Computed values

With r2SCAN meta-GGA, we obtain for Ta-site Si (Si_Ta) in Ta₂C (P-3m1, No. 164) (remark: not checked against measurements) a solution energy (against bulk Si and bulk Ta) of 3.15 eV.
Calculations on one CO2 molecule in densified amorphous SiO2 (at one cell's lowest site, centred 2.01 Å from the nearest atom of the undisturbed glass, closest contact C to O 2.47 Å) with r²SCAN+rVV10 (remark: not checked against measurements; the glass is a bond-switching model) yield a solution energy (from the free gas, negative if bound) of 0.20 eV and a zero-point correction to the solution energy of 0.05 eV.
With PBEsol on r²SCAN geometries, we obtain for interstitial Co in NbC (Fm-3m) (remark: not checked against measurements; the ideal crystal is unstable in this method) a solution energy (against bulk Co) of 3.69 eV.
Calculations on P at an interstitial site (Pᵢ) in IrAl (Pm-3m, No. 221) (most favorable position, P surrounded by 2 Al and 4 Ir atoms, supplied by PH₃ decomposition with H₂ evolution) with PBEsol on rescaled r²SCAN geometries (remark: not checked against measurements; the real crystal is probably full of vacancies, unlike this ideal one; the small cell strains the interstitial, raising its energy) yield a solution energy (without zero-point energy) of 6.33 eV and a solution energy (with zero-point energy from r2SCAN) of 6.18 eV.
Calculations on one Ar atom in carbon-doped oxide (SiCOH) with two CH3 for every three Si (amorphous Si₂₇C₁₈O₄₅H₅₄ model) (most favorable site in one cell, center to nearest glass atom 2.9 Å before insertion, shortest contact after insertion 3.01 Å for Ar–H) with r²SCAN on r²SCAN+rVV10 geometries (remark: not checked against measurements; the glass is a bond-switching model) yield a solution energy (from the free gas, negative if bound) of -0.06 eV.
With DD-PBE0 on r²SCAN geometries, we obtain for amorphous BN (sp²-bonded) containing one interstitial Ru atom (in the 0 charge state, mean over the most stable site of each cell) (remark: not checked against measurements; the glass is a bond-switching model; the glass settled further in some cells) a solution energy (against a free Ru atom) of -3.31 eV.
Calculations on Cu on C's site in W2C (P-31m) (the lowest of the inequivalent sites) with r2SCAN meta-GGA (remark: not checked against measurements) yield a solution energy (against bulk Cu and diamond) of 3.56 eV.
With HSE06 on r²SCAN geometries, we obtain for an extra Al atom in amorphous SiOₓ with x = 1.5 (in the 0 charge state, mean over the most stable site of each cell) (remark: not checked against measurements; the glass is a bond-switching model) a solution energy (against a free Al atom) of -1.84 eV.